Simulation summary

* Na2Cu2SeTe (P-6m2): PET-MAD-S 1.6 (machine-learned potential) lowest optical-branch frequency at the BZ center (negative for an imaginary mode) 44.34 cm^-1
* In2Ga3N2As3 (Imm2): r2SCAN+D3(BJ) (remark: doubtful: it includes the strain energy of another functional's geometry) E_form -0.18 eV/atom
* Cs2KRbPt2C4 (Cm): r2SCAN (remark: doubtful) electron effective mass m* 0.35 m0
* NaLiCdTiO4 (I-4), +3% (001) biaxial strain: r2SCAN a 5.159 Å, unit cell dimension c 7.985 Å, ρ 3.973 g/cc, ⟨d_NN⟩ 1.960 Å, minimum first-shell distance around Li 2.008 Å, maximum distance from Li to its first-shell neighbors 2.008 Å